First-principles data

- Na2MnSnSe4 [I-4], neutral Na vacancy (site 1 of 2), 32-atom cell, from the pure elements: r2SCAN meta-GGA E_form 2.85 eV
- AgPt6Hf [P4/mmm], V_Pt (q = 0) (next to 4 Ag and 8 Pt), vs. pure elements, 32 atoms/cell: DFT (PBEsol) E_form 1.70 eV
- Pt2Co4MoTa [Amm2], Mo_Ta (q = 0), vs. pure elements, 32 atoms/cell: r²SCAN+rVV10 (remark: doubtful: it includes the strain energy of another functional's geometry) E_form 1.31 eV
- RbGeF2Cl [P21/m], Ar_i (q = 0), vs. pure elements, 40 atoms/cell: r²SCAN+rVV10 E_form 0.72 eV
- Mn2Pt9Pd [P4/mmm], neutral Pt vacancy (site 1 of 4), 48-atom cell, from the pure elements: DFT (PBEsol) E_form 1.70 eV
- AlCu7Y2 [P-4m2], V_Cu (q = 0) (site 2 of 5), vs. pure elements, 40 atoms/cell: r²SCAN+SOC (remark: doubtful: it includes the strain energy of another functional's geometry) E_form 0.93 eV
- InZn7Sr2 [P-4m2], V_Sr (q = 0), vs. pure elements, 30 atoms/cell: r²SCAN+D4 E_form 3.34 eV
- Ra2NaO6At [Fm-3m], V_O (q = 0), vs. pure elements, 30 atoms/cell: DFT (PBEsol) (remark: doubtful: the cell isn't fully relaxed) E_form 1.84 eV
- Ca2NiC2 [P-3m1], neutral Ni vacancy, 30-atom cell, from the pure elements: DFT (PBEsol) E_form 1.83 eV
- TeAs2 [P-3m1], V_As (q = 0) (site 1 of 3), Te-rich environment, 63 atoms per supercell: rVV10 (remark: doubtful) E_form 1.48 eV
- Zn2Cd3MgO6 [Cm], H_i (q = 0), vs. pure elements, 24 atoms/cell: PBEsol+D3(BJ) (remark: doubtful: it includes the strain energy of another functional's geometry) E_form -0.07 eV
- Al2Ga3As3Sb2 [Imm2], V_Al (q = 0) (next to 2 As and 2 Sb), vs. pure elements, 30 atoms/cell: PET-OMat-S (machine-learned potential) E_form 2.50 eV
- Sc5CN4 [I4/m], V_N (q = 0), vs. pure elements, 30 atoms/cell: TM (remark: doubtful: it includes the strain energy of another functional's geometry) E_form 2.12 eV
- ZnIr2Mg3Si2 [P3m1], Mg_Ir (q = 0) (site 2 of 2), vs. pure elements, 32 atoms/cell: r²SCAN+SOC E_form 3.84 eV
- CuK4RbSb2 [R-3m], V_Rb (q = 0), vs. pure elements, 32 atoms/cell: MACE-MPA-0 (machine-learned potential) E_form 0.18 eV
- Ti3In [Fm-3m], neutral In vacancy, 32-atom cell, Ti-rich: DFT (PBEsol) E_form 2.18 eV
- Al8PAs7 [R3], P_i (q = 0), vs. pure elements, 64 atoms/cell: DFT (PBEsol) E_form 2.05 eV
- Ga4CuPt2Ba [R-3m], V_Ba (q = 0), vs. pure elements, 32 atoms/cell: HSE06 hybrid DFT (remark: doubtful: it includes the strain energy of another functional's geometry) E_form 2.51 eV
- Pd2SbTe3 [P-3], neutral Pd-on-Sb antisite, 36-atom cell, from the pure elements: r2SCAN meta-GGA E_form 0.38 eV
- SrAg2SeTe [P3m1], neutral Se-on-Ag antisite (next to 3 Ag, 3 Se and 1 Te), 30-atom cell, from the pure elements: DFT-LDA (remark: doubtful: it includes the strain energy of another functional's geometry) E_form 0.79 eV
- In4Pd5Pt4 [P-1], V_Pt (q = 0) (site 1 of 2), vs. pure elements, 26 atoms/cell: HSE06 hybrid DFT (remark: doubtful: it includes the strain energy of another functional's geometry) E_form 1.16 eV
- In2PdHf6 [P-62m], H_i (q = 0), vs. pure elements, 27 atoms/cell: DFT (PBEsol) E_form -0.88 eV
- Hg4S3Se [P3m1], Hg_i (q = 0), vs. pure elements, 48 atoms/cell: r2SCAN meta-GGA (remark: doubtful: it includes the strain energy of another functional's geometry) E_form 1.75 eV
- Cs2TeCl4I2 [I4/m], neutral Cl-on-I antisite, 36-atom cell, from the pure elements: r²SCAN+rVV10 E_form -0.53 eV
- AuBiOS [Cmme], neutral Bi-on-S antisite, 32-atom cell, from the pure elements: r2SCAN meta-GGA (remark: doubtful: the cell's symmetry or starting geometry may have kept it from a lower structure) E_form 2.51 eV
- Al3Ru4B2 [P4/mmm], V_Al (q = 0) (next to 4 Al, 2 B and 8 Ru), vs. pure elements, 36 atoms/cell: PET-OMAD-S (machine-learned potential) E_form 2.90 eV
- In2Al6AsSb7 [P3m1], neutral Sb vacancy (site 5 of 7), 48-atom cell, from the pure elements: MACE-MPA-0 (machine-learned potential) E_form 2.95 eV
- ZrPtS3Se [P3m1], neutral Zr-on-Pt antisite, 24-atom cell, from the pure elements: PET-OMat-S+D3(BJ) (machine-learned potential) E_form -2.47 eV
- AgLuCs2Cl6 [Fm-3m], V_Cs (q = 0), vs. pure elements, 40 atoms/cell: PBEsol+D3(BJ) (remark: doubtful: it includes the strain energy of another functional's geometry) E_form 5.32 eV
- Pt3TaCa2Si4 [P-4m2], V_Si (q = 0) (site 1 of 3), vs. pure elements, 40 atoms/cell: DFT-LDA (remark: doubtful: it includes the strain energy of another functional's geometry) E_form 1.82 eV
- Nb2Ba3S7 [I4/mmm], V_S (q = 0) (site 1 of 3), vs. pure elements, 24 atoms/cell: HSE06 hybrid DFT (remark: doubtful: it includes the strain energy of another functional's geometry) E_form 2.62 eV
- SnAu2Ti [P4/mmm], Ti_Au (q = 0), vs. pure elements, 32 atoms/cell: rev-vdW-DF2 (remark: doubtful: it includes the strain energy of another functional's geometry) E_form -0.37 eV